First-principles data

- ZnAgIn (P4/nmm), on the lattice of AuAgIn: N12 density of states within about 0.2 eV of the Fermi energy 0.252 states/eV per atom
- CsErTe2 (R-3m): PBEsol+SOC (remark: not the ground state; doubtful: the cells may be in different spin or electronic states, so their differences needn't come from the stated change) density of states within about 0.2 eV of the Fermi energy 1.918 states/eV per atom, maximum on-site orbital magnetic moment (absolute value) 3.194 μ_B
- SnGe3 (Cm): hybrid DFT (HSE06) formation energy per atom 0.04 eV atom⁻¹
- ScLa (P4/nmm): mBEEF theoretical band gap Eg 0.00 eV